{"formula": "DyMn₃Si", "sg": "#129", "xc": "r²SCAN", "remark": "4f moments left out; the magnetic order is undecided", "magnetic moment [μB/atom]": 0.69}
{"formula": "VOF2", "sg": "Pmma", "xc": "r2SCAN+U+rVV10", "magnetic moment [μB/atom]": 0.00}
{"formula": "Nb₃S₄", "sg": "#148", "xc": "r2SCAN+rVV10", "magnetic moment [μB/atom]": 0.00}
{"formula": "MgInSiN₃", "sg": "#9", "xc": "r²SCAN", "magnetic moment [μB/atom]": 0.00}
{"formula": "Rb₂SrTc₂O₅F₂", "sg": "#139", "xc": "r²SCAN", "magnetic moment [μB/atom]": 0.00}
{"formula": "LiCoBr2F", "sg": "C2/m", "xc": "r2SCAN+U", "remark": "the magnetic order is undecided", "magnetic moment [μB/atom]": 0.12}
{"formula": "Lu₄O₅", "sg": "#87", "xc": "r²SCAN", "magnetic moment [μB/atom]": 0.00}
{"formula": "HfFeB2", "sg": "Pnma", "xc": "r²SCAN", "magnetic moment [μB/atom]": 0.00}
{"formula": "Pb₃ZrO₅", "sg": "#14", "xc": "r2SCAN+rVV10", "magnetic moment [μB/atom]": 0.00}
{"formula": "NbRuS₄", "sg": "#166", "xc": "r2SCAN+rVV10", "remark": "the magnetic order is undecided", "magnetic moment [μB/atom]": 0.00}
{"formula": "CaLuAgTe3", "sg": "R3m", "xc": "r2SCAN+rVV10", "magnetic moment [μB/atom]": 0.00}
{"formula": "RuTaO₅", "sg": "#14", "xc": "r²SCAN", "magnetic moment [μB/atom]": 0.00}